the reaction RhCl(CO)2* + O* → RhCl(CO)* + CO2* on Rh(100) | rev-vdW-DF2 (remark: this method missed its lab check; the saddle is only one stage's, and another may be higher; a lower path, on which other bonds change too, may exist; DFT didn't follow the whole path) | activation barrier from the separately adsorbed reactants 1.31 eV
monoclinic ZrO2 [P21/c], Ir on Zr's site, charge +1, spin 1, about C1 symmetry, nucleus: Zr with 7 O at 2.04 to 2.27 Å, 3.21 Å from the atom with the most spin | r2SCAN on HSE06 geometries (remark: hardly checked against measurements for such a metal; the ground state is unsure; the isotropic part lacks core polarization; in a test radical the isotropic part was over 25% off the all-electron value) | axial ⁹¹Zr hyperfine coupling b (A∥ = a + 2b) -1.48 MHz